{"compound": "YSc4N5", "space_group": "#12", "method": "r2SCANh", "calculated band gap [eV]": 0.96}
{"compound": "cubic Ti3Sb", "system": "uniaxial [110] strain of -1%", "expt.": "unstrained Ti3Sb (A15, Pm-3n): band gap = 0 eV (a metal, no gap)", "method": "GGA-PBE", "calculated band gap [eV]": 0.00}
{"compound": "Nb3Fe3Ga2C2", "space_group": "#115", "method": "RPBE", "calculated band gap [eV]": 0.00}
{"compound": "LiHg3", "space_group": "#194", "system": "+3.6% biaxial strain parallel to (0001), zero out-of-plane strain", "expt.": "unstrained LiHg3 (DO_19, P63/mmc): band gap = 0 eV (a metal, no gap)", "method": "GGA-PBEsol", "calculated band gap [eV]": 0.00}
{"compound": "Pt5Al3", "space_group": "Pbam", "system": "+2.4% biaxial strain in the (001) plane, other dimensions held", "method": "GGA-PBE", "calculated band gap [eV]": 0.00}
{"compound": "sinoite (Si2N2O)", "system": "uniaxial [010] strain of +1.2%", "method": "PBE+D3(BJ)", "calculated band gap [eV]": 4.91}
{"compound": "Be12Pt", "space_group": "#139", "system": "uniaxial [001] strain of +2.25%", "method": "AM05", "calculated band gap [eV]": 0.00}
{"compound": "HgCuAs", "space_group": "#129", "method": "GGA-PBEsol", "calculated band gap [eV]": 0.00}
{"compound": "Au6GaAlH12", "space_group": "#166", "system": "at 3 gigapascals", "method": "rev-vdW-DF2", "calculated band gap [eV]": 0.00}
{"compound": "TaNbBi2O10", "space_group": "#6", "method": "HSE", "calculated band gap [eV]": 1.06}
{"compound": "pyrite-type CdSe2", "method": "r²SCAN", "calculated band gap [eV]": 1.02}
{"compound": "HfSnO4", "space_group": "#115", "method": "PW91", "calculated band gap [eV]": 1.68}
{"compound": "TiO2", "space_group": "#180", "expt.": "TiO2 (tetragonal): band gap = 3.05 eV", "method": "optB86b-vdW", "calculated band gap [eV]": 3.33}
{"compound": "Hf2ZrTiN4", "space_group": "#10", "system": "-1.5% biaxial strain parallel to (001)", "method": "GGA-PBE", "calculated band gap [eV]": 0.00}
{"compound": "VNb2TaO8", "space_group": "#35", "method": "LDA", "calculated band gap [eV]": 0.00}
{"compound": "In4AlBN6", "space_group": "P3m1", "method": "LAK", "calculated band gap [eV]": 0.63}